Simulation summary

compound; case; functional; remark; thermochemical threshold energy at 0 K [eV]
gas-phase dissociative ionization e⁻ + ZnMe(NC4H8) → Zn(NC4H8)⁺ + CH3 + 2 e⁻; ligand: pyrrolidino; ωB97M-V//ωB97X-D3(BJ); not checked against measurements; 10.28
the gas-phase dissociative electron attachment e⁻ + Ni(vtms)(CO)2 → Ni(CO)2⁻ + SiMe3(vinyl); vtms: vinyltrimethylsilane; r2SCAN-D4//ωB97X-D3(BJ); "not checked against measurements; the double hybrid and the other functionals disagree"; 0.99
gas-phase dissociative electron attachment e⁻ + Ga(iPr)2 → Ga(iPr) + iPr⁻; -; ωB97M-V//ωB97X-D3(BJ); not checked against measurements; 1.32
the gas-phase dissociative electron attachment e⁻ + SiOFBr → SiOF + Br⁻; -; r2SCAN-D4//ωB97X-D3(BJ); not checked against measurements; 0.31
reaction NbCl4(NCO)(g) + e⁻ → NbCl4(g) + NCO⁻(g); -; r2SCAN-D4//ωB97X-D3(BJ); not checked against measurements; -0.04
gas-phase dissociative electron attachment e⁻ + SiF2(NMe2) → SiF(NMe2) + F⁻; -; B2GP-PLYP-D3(BJ)//ωB97X-D3(BJ); not checked against measurements; 1.12
gas-phase dissociative ionization e⁻ + Co(acac)3 → Co(acac)2⁺ + acac + 2 e⁻; acac: acetylacetonato; ωB97M-V//ωB97X-D3(BJ); not checked against measurements; 9.57
the gas-phase dissociative ionization e⁻ + SnEtCl2 → SnCl2⁺ + C2H5 + 2 e⁻; -; ωB97M-V//ωB97X-D3(BJ); not checked against measurements; 10.81
gas-phase dissociative electron attachment e⁻ + AlMe(NH2) → Al(NH2) + CH3⁻; -; r2SCAN-D4//ωB97X-D3(BJ); not checked against measurements; 1.91
SiH3⁺ + SiCl + 2e⁻ fragmentation channel of gas-phase Si(SiH3)Cl under electron impact; -; r2SCAN-D4//ωB97X-D3(BJ); not checked against measurements; 10.59
the gas-phase dissociative electron attachment e⁻ + In(iPr)3 → In(iPr)2 + iPr⁻; -; B2GP-PLYP-D3(BJ)//ωB97X-D3(BJ); not checked against measurements; 2.53
the gas-phase ion-pair formation e⁻ + WOF → WO⁺ + F⁻ + e⁻; -; CCSD(T)//ωB97X-D3(BJ); not checked against measurements; 10.35
gas-phase electron–HCO collision process yielding the CH⁺ fragment ion, a neutral O atom and 2 free electrons; -; PBE0-D3(BJ)//ωB97X-D3(BJ); not checked against measurements; 19.36
the gas-phase ion-pair formation e⁻ + GeMe2(tBu) → GeMe(tBu)⁺ + CH3⁻ + e⁻; -; B2GP-PLYP-D3(BJ)//ωB97X-D3(BJ); not checked against measurements; 9.53
the gas-phase ion-pair formation e⁻ + Si(OMe)3(OtBu) → Si(OMe)2(OtBu)⁺ + OCH3⁻ + e⁻; -; PBE0-D3(BJ)//ωB97X-D3(BJ); not checked against measurements; 9.54
gas-phase dissociative ionization e⁻ + SiMe2(OMe) → SiMe(OMe)⁺ + CH3 + 2 e⁻; -; PBE0-D3(BJ)//ωB97X-D3(BJ); not checked against measurements; 10.10
ion-pair dissociation of gaseous IrO into Ir⁺ and O⁻ by electron impact; -; r2SCAN-D4//ωB97X-D3(BJ); "not checked against measurements; a ground state's spin is unsure"; 12.29
the gas-phase dissociative electron attachment e⁻ + Me2S2 → SMe⁻ + SMe; parent molecule: dimethyl disulfide; CCSD(T)//ωB97X-D3(BJ); not checked against measurements; 0.89
gas-phase dissociative ionization e⁻ + GaMe(OMe) → GaMe⁺ + OCH3 + 2 e⁻; -; B2GP-PLYP-D3(BJ)//ωB97X-D3(BJ); not checked against measurements; 10.14
gas-phase dissociative ionization e⁻ + AlMe(nBu) → Al(nBu)⁺ + CH3 + 2 e⁻; -; PBE0-D3(BJ)//ωB97X-D3(BJ); not checked against measurements; 9.03
electron-attachment-induced fragmentation of vapor-phase BHBr2 into BBr2⁻ and neutral H; -; ωB97M-V//ωB97X-D3(BJ); not checked against measurements; 2.77
gas-phase dissociative ionization e⁻ + Mo(MeCp)(CO)2 → Mo(MeCp)(CO)⁺ + CO + 2 e⁻; -; PBE0-D3(BJ)//ωB97X-D3(BJ); not checked against measurements; 8.46
electron-induced heterolytic cleavage RuI(CO) → Ru(CO)⁺ + I⁻ in the gas phase; -; PBE0-D3(BJ)//ωB97X-D3(BJ); "not checked against measurements; a ground state's spin is unsure"; 7.13
NH3⁺ + Cu⁻ ion-pair channel in gas-phase electron–Cu(NH3) collisions; -; B2GP-PLYP-D3(BJ)//ωB97X-D3(BJ); not checked against measurements; 9.50
electron-attachment-induced CH3 loss from gas-phase CHF2OCH3 giving CHF2O⁻; parent molecule: difluoromethyl methyl ether; PBE0-D3(BJ)//ωB97X-D3(BJ); not checked against measurements; 0.19
gas-phase dissociative ionization e⁻ + SiEt2Cl → SiEt2 + Cl⁺ + 2 e⁻; -; CCSD(T)//ωB97X-D3(BJ); not checked against measurements; 16.64
the gas-phase dissociative electron attachment e⁻ + PtMe(cod) → Pt(cod) + CH3⁻; cod: 1,5-cyclooctadiene; r2SCAN-D4//ωB97X-D3(BJ); not checked against measurements; 2.87
H⁺ fragment ion production via e⁻ + SiHFBr → SiFBr + H⁺ + 2e⁻ in the gas phase; -; CCSD(T)//ωB97X-D3(BJ); not checked against measurements; 15.48
the gas-phase dissociative electron attachment e⁻ + WH2Cl3 → WH2Cl2 + Cl⁻; -; r2SCAN-D4//ωB97X-D3(BJ); "not checked against measurements; a structure keeps a stray imaginary mode"; 0.12
the gas-phase dissociative electron attachment e⁻ + CdI → Cd + I⁻; -; PBE0-D3(BJ)//ωB97X-D3(BJ); not checked against measurements; -1.83
the gas-phase dissociative ionization e⁻ + Hf(iPr)(OMe)3 → Hf(OMe)3⁺ + iPr + 2 e⁻; -; r2SCAN-D4//ωB97X-D3(BJ); not checked against measurements; 8.68
gas-phase electron–InH3(AsH3) collision process yielding the InH2(AsH3)⁺ fragment ion, a neutral H atom and 2 free electrons; -; CCSD(T)//ωB97X-D3(BJ); not checked against measurements; 8.98